{"compound": "LaNiO₃", "space_group": "R3̄c", "system": "vanadium replacing Ni, 1 in every 8 substituted", "method": "r²SCAN+rVV10", "remark": "doubtful", "mean density of states in a window of roughly ±0.4 eV centred on EF [states/eV per atom]": 0.111}
{"compound": "HfZr2CN2", "space_group": "I4/mmm", "system": "Si substituting for C, 1 in 5", "method": "LAK", "mean density of states in a window of roughly ±0.4 eV centred on EF [states/eV per atom]": 0.261}
{"compound": "Ba2NiF6", "space_group": "P-3m1", "method": "r2SCAN", "Hill shear modulus [GPa]": 37.50, "E_VRH [GPa]": 97.49, "c11 [GPa]": 133.0, "c12 [GPa]": 53.47, "c13 [GPa]": 58.50, "c33 [GPa]": 123.8}
{"compound": "SrMgSn", "space_group": "Pnma", "system": "(010) slab, 4.9 Å thick film", "method": "mBEEF", "surface energy σ [J/m²]": 0.73}
{"compound": "Rh3Si", "space_group": "I4/mcm", "system": "(101) surface, 6.5 Å film", "method": "PBEsol", "mean density of states in a window of roughly ±0.2 eV centred on EF [states/eV per atom]": 1.059}
{"compound": "LaTi₂Ga₄", "space_group": "I4/mmm", "system": "(100) slab, 10.3 Å thick film", "method": "vdW-DF3-opt2", "mean density of states in a window of roughly ±0.2 eV centred on EF [states/eV per atom]": 1.105}
{"compound": "Ti₄CoBi₂", "space_group": "I4/mcm", "system": "(101) slab, 4.4 Å thick film", "method": "PET-OMat-S (machine-learned potential)", "surface energy σ [J/m²]": 1.32}
{"compound": "NbSe2", "space_group": "P-6m2", "system": "Ir substituting for Nb (site 1 of 3), 1 in 12", "method": "GFN1-xTB (tight binding)", "mean density of states in a window of roughly ±0.4 eV centred on EF [states/eV per atom]": 0.927}
{"compound": "HfZrTaSi₆", "space_group": "P2", "system": "Nb_Ta, 1 in every 4 substituted", "method": "HSE06", "mean density of states in a window of roughly ±0.4 eV centred on EF [states/eV per atom]": 0.221}
{"compound": "LaGa6", "space_group": "P4/nbm", "method": "LDA", "mean density of states in a window of roughly ±0.4 eV centred on EF [states/eV per atom]": 0.245}
{"compound": "CaAg2In2", "space_group": "Fmmm", "system": "Mg substituting for In (5-fold site), 1 in 12", "method": "r2SCAN", "remark": "doubtful: it includes the strain energy of another functional's geometry", "substitution energy E_sub [eV]": 0.41}
{"compound": "hafnium disilicide", "space_group": "P6₂22", "system": "(112̄0) slab, 10.6 Å thick film", "method": "MS-B86bl", "mean density of states in a window of roughly ±0.2 eV centred on EF [states/eV per atom]": 0.480}
{"compound": "cubic magnesium silicide", "system": "(311) slab, 11.4 Å thick film", "method": "PBEsol", "WF [eV]": 3.65}
{"compound": "ScAlGe", "space_group": "I4/mmm", "system": "Pb substituting for Ge, 1 in 10", "method": "PET-OMat-S (machine-learned potential)", "substitution energy E_sub [eV]": 1.29}
{"compound": "Mn₃Co", "space_group": "Fm3̄m", "system": "(110) slab, 4.0 Å thick film", "method": "PBEsol", "remark": "doubtful", "mean density of states in a window of roughly ±0.2 eV centred on EF [states/eV per atom]": 1.229, "spin polarization ratio near the Fermi energy [%]": 3.50, "maximum atom-resolved spin moment [μB]": 2.989}
{"compound": "LaCrS₃", "space_group": "Pnma", "system": "(001) slab, 13.0 Å thick film", "method": "r²SCAN+rVV10", "surface energy σ [J/m²]": 1.04}